Formula, Symmetry, Theory, Result
tetragonal CrAg2F6, P42/mnm, r2SCAN+U, magnetisation 0.18 T; spin polarisation at Fermi level 100 %
KTl2VCl6, R-3, r2SCAN+U+rVV10, magnetisation 0.083 T
tetragonal Pt12Pd3W, P4/mmm, r2SCAN, magnetisation 0.066 T; spin polarisation at Fermi level -15 %
trigonal NpNaRbBr6, P-31c, r2SCAN+U, magnetisation 0.098 T
cubic AlV6Sb, Pm-3, r2SCAN, magnetisation 0.18 T; spin polarisation at Fermi level -61 %
tetragonal In2Y5Ge, I4/mcm, r2SCAN, magnetisation 0.051 T; spin polarisation at Fermi level 59 %
rhombohedral MnCe3Na4S8, R-3m, r2SCAN, magnetisation 0.22 T; spin polarisation at Fermi level 100 %
double perovskite MoYSr2O6, -, r2SCAN+U, magnetisation 0.084 T